[r2SCAN on r2SCAN+rVV10 geometries] hydroxylated α-Al2O3(0001) (15.3 bridging OH/nm²), N atom (in C4H13N2Si; bonded to 2 C and Si; accepting an H bond from O; one of 2 alike) of the adsorbed product of the step O-H* + SiH(NMe2)3 → O-SiH(NMe2)2* + HNMe2, surface coverage 0.73 nm⁻² (remark: the product may have lower forms): Q_Bader of N (ground state) = -1.52 e, q_Bader(N) with the core hole (hole charge included) = -1.33 e, adsorbate Bader electron gain in the core-hole state (overstates charge transfer) = 0.14
[r2SCAN+rVV10] HfO2 (001) surface (polar orthorhombic phase, space group Pca2_1, No. 29), polar axis c, with water at a chemical potential of -1.0 eV from a free molecule's energy at 0 K, lowest termination found, mean of both sides, with H⁺ taken off on the polarization's positive face and H⁺ added on its negative one (remark: this method missed its lab check): surface energy = 1.05 J/m²